Computed values

When Nd2PtSi2 (space group C2/m) is calculated with r²SCAN, the density ρ is 7.91 g/cm³, the energy relative to the most stable decomposition products is 19 meV/atom and the total density of states (TDOS) at EF is 0.51 per eV per atom.
When Cd2SnGeN4 (space group Pmn2_1) is calculated with r²SCAN, the density ρ is 6.86 g/cm³, the energy relative to the most stable decomposition products is 94 meV/atom and the atomisation energy per atom is 3.52 eV atom⁻¹.
In the lab, Nb2AlC (P63/mmc) shows a density of 6.5 g/cm³. We ran r²SCAN on Nb2AlC MAX phase and found that its density ρ is 6.41 g/cm³, its energy relative to the most stable decomposition products is 1 meV/atom, its atomisation energy per atom is 6.61 eV atom⁻¹ and its total density of states (TDOS) at EF is 0.39 per eV per atom.
We ran r²SCAN on Ca5CePd6 (space group Amm2) and found that its density ρ is 5.78 g/cm³, its energy relative to the most stable decomposition products is -14 meV/atom, its atomisation energy per atom is 3.95 eV atom⁻¹ and its total density of states (TDOS) at EF is 0.33 per eV per atom.
When ScPd5Se (space group P4/mmm) is calculated with r²SCAN, the density ρ is 9.47 g/cm³, the energy relative to the most stable decomposition products is 30 meV/atom, the atomisation energy per atom is 4.49 eV atom⁻¹ and the total density of states (TDOS) at EF is 0.52 per eV per atom.
When Ti3InN (Pm-3m) is measured, the density is 6.15 g/cm³ (cubic, X-ray density). We ran r²SCAN on Ti3InN (space group Pm-3m) and found that its density ρ is 6.13 g/cm³, its energy relative to the most stable decomposition products is 28 meV/atom, its atomisation energy per atom is 5.22 eV atom⁻¹ and its total density of states (TDOS) at EF is 0.43 per eV per atom.
When Cs3CdTe3 (space group C2/m) is calculated with PBEsol, the density ρ is 4.92 g/cm³ and the energy relative to the most stable decomposition products is 45 meV/atom.
As measured, YbAl3(BO3)4 (R32) has a density of 4.574 g/cm³. We ran r²SCAN on huntite-type ytterbium aluminum borate and found that its density ρ is 4.55 g/cm³, its energy relative to the most stable decomposition products is -10 meV/atom and its atomisation energy per atom is 6.60 eV atom⁻¹.
When In15GaTe8S16 (space group Cm) is calculated with HSEsol, the density ρ is 4.50 g/cm³ and the energy relative to the most stable decomposition products is 23 meV/atom.
We ran r²SCAN on KPd4Se2 (space group Cmmm) and found that its density ρ is 7.17 g/cm³, its energy relative to the most stable decomposition products is 29 meV/atom and its total density of states (TDOS) at EF is 0.75 per eV per atom.
We ran r²SCAN on Sc16H (space group P-3m1) (no spin) and found that its density ρ is 3.01 g/cm³, its atomisation energy per atom is 3.95 eV atom⁻¹ and its total density of states (TDOS) at EF is 1.898 per eV per atom.
We ran r²SCAN on Bi3CoNb12O36 (space group P1) and found that its density ρ is 5.72 g/cm³, its energy relative to the most stable decomposition products is 51 meV/atom and its atomisation energy per atom is 6.23 eV atom⁻¹.
When GdPtSn (space group P-62m) is calculated with r²SCAN, the density ρ is 11.84 g/cm³, the energy relative to the most stable decomposition products is -137 meV/atom, the atomisation energy per atom is 5.46 eV atom⁻¹ and the total density of states (TDOS) at EF is 0.29 per eV per atom.
When In4SnSe8 (space group R3m) is calculated with r2SCAN+rVV10, the density ρ is 5.74 g/cm³, the energy relative to the most stable decomposition products is 12 meV/atom and the atomisation energy per atom is 3.33 eV atom⁻¹.
We ran r2SCAN+U on VSbO5 (space group Pnma) and found that its density ρ is 3.75 g/cm³ and its energy relative to the most stable decomposition products is 26 meV/atom.
When KRh2P2 (space group I4/mmm) is calculated with r²SCAN, the density ρ is 5.10 g/cm³, the energy relative to the most stable decomposition products is -100 meV/atom, the atomisation energy per atom is 4.55 eV atom⁻¹ and the total density of states (TDOS) at EF is 0.27 per eV per atom.